{"formula": "Mg2GaAl2(001) surface", "sg": "P2/m, #10", "case": "slab thickness = 6.9 Å", "xc": "DFT-PBEsol", "mean distance to the closest neighbouring atom [Å]": 2.776, "z_max − z_min of the slab's atomic positions [Å]": 5.369, "shortest interatomic distance [Å]": 2.685}
{"formula": "CaAg2Ga(11-20) surface", "sg": "R-3m, #166", "case": "slab thickness = 11.3 Å", "xc": "DFT-r2SCAN", "mean distance to the closest neighbouring atom [Å]": 2.765, "z_max − z_min of the slab's atomic positions [Å]": 9.059, "shortest interatomic distance [Å]": 2.651}
{"formula": "cubic UNi2Sn(110) surface", "case": "slab thickness = 9.0 Å", "xc": "DFT-PBEsol", "mean distance to the closest neighbouring atom [Å]": 2.604, "z_max − z_min of the slab's atomic positions [Å]": 7.107, "shortest interatomic distance [Å]": 2.554}
{"formula": "Zr3Fe2Au", "sg": "P4/mmm", "case": "(101) surface, 5.9 Å film", "xc": "DFT-PBEsol", "mean distance to the closest neighbouring atom [Å]": 2.548, "z_max − z_min of the slab's atomic positions [Å]": 4.407, "shortest interatomic distance [Å]": 2.415}
{"formula": "Nb2CP", "sg": "P63/mmc", "case": "(11-20) surface, 6.5 Å film", "xc": "DFT-r2SCAN", "mean distance to the closest neighbouring atom [Å]": 2.232, "z_max − z_min of the slab's atomic positions [Å]": 5.452, "shortest interatomic distance [Å]": 2.130}
{"formula": "Y5PtZn4(101) surface", "sg": "P4/mmm, #123", "case": "slab thickness = 10.4 Å", "xc": "DFT-r2SCAN", "mean distance to the closest neighbouring atom [Å]": 2.934, "z_max − z_min of the slab's atomic positions [Å]": 9.769, "shortest interatomic distance [Å]": 2.738}
{"formula": "LaZnPO(100) surface", "sg": "P4/nmm, #129", "case": "slab thickness = 8.0 Å", "xc": "DFT-HSE06", "mean distance to the closest neighbouring atom [Å]": 2.329, "z_max − z_min of the slab's atomic positions [Å]": 6.032, "shortest interatomic distance [Å]": 2.234}
{"formula": "FePd5Cu6(001) surface", "sg": "Immm, #71", "case": "slab thickness = 17.2 Å", "xc": "DFT-PBEsol", "mean distance to the closest neighbouring atom [Å]": 2.555, "z_max − z_min of the slab's atomic positions [Å]": 15.39, "shortest interatomic distance [Å]": 2.495}